Calculated properties

Q: What does DFT-r2SCAN give for the 13 O atoms (those within 4 Å of the defect) at an O vacancy (charge +2; the missing O was bonded to 1 In and 3 Zn; nearest metals Zn at 1.9 Å, Zn at 2.1 Å, In at 2.6 Å, Zn at 2.9 Å and Ga at 3.3 Å) in a-InGaZnO4 (cooling rate 270 K/ps) (remark: not checked against measurements; a learned potential made the glass; includes a lasting rearrangement of the glass; without the cell's charged background, about 0.2 eV higher per unit of positive charge)?
A: The average initial-state O 1s core-level binding energy shift relative to the same atoms in the defect-free structure is -0.13 eV.